Computed values

- (0001) face of ruthenium with 25% of its hcp hollows filled by oxygen in a 2×2 superstructure, surface Ru atom (bonded to H and 9 Ru, and to S of the adsorbate; 1.2 Å below the adsorbate-free surface's top heavy atom) beside the adsorbed product of the step H2S → SH* + H* (H2S dissociates at a bond to H), coverage 0.99 per nm²: PBEsol ΔSCF on r2SCAN+rVV10 geometries (remark: the product may have lower forms) Ru 3d5/2 core-level binding energy (CLBE, Fermi-level reference, aligned to one measured peak) 279.84 eV, Ru 3d5/2 BE shift from the substrate signal -0.15 eV